Simulation summary

We ran SOGGA on rock-salt YN (#225) (remark: without LO-TO splitting) and found that its top optical phonon is 195 cm-1.
When ScFeSi (#62) is calculated with r²SCAN, the volume is 14.5 Å³/atom.
We ran LDA on ordered CdTe0.75S0.25 (#221) and found that its density of states within about 0.2 eV of the Fermi level is 0.482 states/eV per atom.
We ran LDA on MgCdScN (#160) and found that its density of states within about 0.4 eV of the Fermi level is 0.584 states/eV per atom.
We ran r²SCAN on Ti2Rh2In (#127) and found that its density of states within about 0.2 eV of the Fermi level is 0.738 states/eV per atom.
We ran HSE06 on FePt6Pd (#25) and found that its density of states within about 0.2 eV of the Fermi level is 0.636 states/eV per atom, its spin polarisation near the Fermi level is -40.60 % and its largest spin moment on one atom is 3.686 μB.
We ran PET-OMAD-S (machine-learned potential) on B1 CdO ([001] axis strained uniaxially by +1.5%) and found that its lowest optical phonon at the zone centre (negative if imaginary) is 222.4 cm⁻¹.
When CoPtNi2 (#119) is calculated with EAM (force field) (remark: without LO-TO splitting), the top optical phonon is 283 cm-1.
When Al3P2As (#156) (at p = 1 GPa) is calculated with optB88-vdW, the calculated smallest direct gap is 2.463 eV.
We ran DD-r2SCANH on H4Hg2N2BrCl (#25) ((001)-plane biaxial strain: +2.4%, cell clamped out of plane) and found that its calculated smallest direct gap is 4.520 eV.
When Ba6ZrO8 (#225) is calculated with SevenNet-l3i5 (machine-learned potential), the shear modulus (Hill average) is 39.54 GPa, the Young's modulus (Hill average) is 100.1 GPa, the elastic constant C11 is 124.7 GPa, the elastic constant C12 is 44.58 GPa, the elastic constant C44 is 39.21 GPa and the Poisson's ratio (Hill average) is 0.266.
We ran r2SCAN+rVV10 on VMo2Se4Te2 (P3m1) and found that its calculated band gap is 0.00 eV.